DFT results

| Formula | Symmetry | System | Functional | Remark | Substitution energy E$_{sub}$ [eV] |
|---|---|---|---|---|---|
| beta-FeSi$_2$ | - | Zr incorporated on the Fe sublattice (Zr$_{Fe}$) (site 2 of 2), 1 in 16 | MACE-MPA-0 (machine-learned potential) | - | 2.26 |
| BaZnPb | P63/mmc | Cu substituting for Zn, 1 in 8 | vdW-DF3-opt1 | - | 0.54 |
| InAl3P4 | P-4m2 | Hg substituting for Al (site 1 of 2), 1 in 12 | PET-OMat-S (machine-learned potential) | - | 2.12 |
| zircon-type YVO$_4$ | - | Ir incorporated on the Y sublattice (Ir$_{Y}$), 1 in 6 | DFT (PBEsol) | - | 10.83 |
| Ag5In | R3m | Hg substituting for In, 1 in 4 | r2SCAN+rVV10+SOC | doubtful: it includes the strain energy of another functional's geometry | -0.12 |
| KLi2As | R-3m | Ge substituting for As, 1 in 16 | DFT-LDA | doubtful: it includes the strain energy of another functional's geometry | 2.22 |
| BaYAgS$_2$Se | Cmcm, orthorhombic | Br incorporated on the Se sublattice (Br$_{Se}$), 1 in 6 | HSE06 hybrid DFT | doubtful: it includes the strain energy of another functional's geometry | 1.38 |
| γ-CuMoO$_4$ | P-1, triclinic | In incorporated on the Cu sublattice (In$_{Cu}$) (site 2 of 3), 1 in 6 | DFT (PBEsol) | doubtful | -2.33 |
| Hf2TaS4Se2 | P-3m1 | As substituting for S (site 2 of 2), 1 in 16 | vdW-DF-C09 | doubtful: it includes the strain energy of another functional's geometry | 2.78 |
| SnCuAg2Se4 | I-4 | Au_{Cu}, 1/4 substitution | r2SCAN+rVV10 | doubtful: it includes the strain energy of another functional's geometry | 0.84 |
| In$_6$Ga | C2/m, monoclinic | Mg incorporated on the In sublattice (Mg$_{In}$) (next to 2 Ga and 10 In), 1 in 24 | HSE06 hybrid DFT | - | -0.17 |
| Ta2Ru | P-3m1 | Hf substituting for Ta (next to 5 Ru and 3 Ta), 1 in 24 | MACE-MPA-0 (machine-learned potential) | - | -0.24 |
| ordered YTe$_{0.5}$Se$_{0.5}$ | R3m, rhombohedral | Br incorporated on the Se sublattice (Br$_{Se}$), 1 in 7 | MS-B86bl | doubtful: it includes the strain energy of another functional's geometry | 2.29 |
| ScTiNi | P-62m, hexagonal | Nb incorporated on the Sc sublattice (Nb$_{Sc}$), 1 in 9 | SevenNet-0 (machine-learned potential) | - | 0.48 |
| PtPdSn$_4$ | P4/mmm, tetragonal | Ag incorporated on the Pt sublattice (Ag$_{Pt}$), 1 in 4 | DFT (PBEsol) | - | 1.51 |
| Ge5Si7 | P2 | Bi substituting for Ge (site 1 of 3), 1 in 10 | DFT (PBEsol) | - | 1.34 |
| Sr3CoRuO6 | R-3c | Nb substituting for Ru, 1 in 4 | r2SCAN+rVV10 | - | -5.54 |
| TaW$_3$S$_4$Se$_4$ | Pmm2, orthorhombic | Cl incorporated on the Se sublattice (Cl$_{Se}$) (next to 3 W), 1 in 8 | rev-vdW-DF2 | - | 0.35 |
| La$_2$Ir$_4$RhGe$_3$ | C222, orthorhombic | Fe incorporated on the Ir sublattice (Fe$_{Ir}$) (site 1 of 3), 1 in 12 | r2SCAN-L | doubtful: it includes the strain energy of another functional's geometry | 1.36 |
| Fe$_4$PtNi$_3$ | P4/mmm, tetragonal | Zn incorporated on the Ni sublattice (Zn$_{Ni}$) (site 1 of 3), 1 in 12 | r2SCAN meta-GGA | - | 0.28 |
| NaC2O2 | P21/c | K substituting for Na, 1 in 8 | r2SCAN meta-GGA | - | 0.02 |
| Fe$_3$Pt$_2$Ni$_7$ | P4/mmm, tetragonal | Co incorporated on the Ni sublattice (Co$_{Ni}$) (next to 4 Fe and 8 Ni), 1 in 28 | PET-OMat-S (machine-learned potential) | - | 0.13 |
| LiLa$_2$FeO$_6$ | R-3, rhombohedral | Ga incorporated on the Fe sublattice (Ga$_{Fe}$), 1 in 4 | r2SCAN meta-GGA | not the ground state | 2.51 |
| Hf3SnS8 | P2/m | La substituting for Hf (site 1 of 2), 1 in 6 | DFT (PBEsol) | doubtful: it includes the strain energy of another functional's geometry | 1.10 |